Q: What does r2SCAN+D3(BJ)-ATM+SOC give for a hafnium substitutional on tungsten (site 2 of 2) in Ti₃Nb₂W₂N₇ [P3m1] (12.5% Hf)?
A: The near-Fermi-level density of states (DOS, window half-width ≈ 0.4 eV) is 0.382 states/eV per atom.

Q: What does r2SCAN+rVV10 give for CaMgSc₂Zn₄ [R3̄m]?
A: The near-Fermi-level density of states (DOS, window half-width ≈ 0.2 eV) is 0.499 states/eV per atom.

Task: estimate the DFT-r2SCAN result for a (112̄0)-oriented Co₃Zn surface [P6̄m2] (6.3 Å film).
Answer: surface energy 2.03 J/m^2

Q: What does DFT-PBEsol give for a (100)-oriented FePt₄Ni₃ surface [I4/mmm] (3.8 Å film)?
A: The net spin moment is 0.89 μ_B/atom.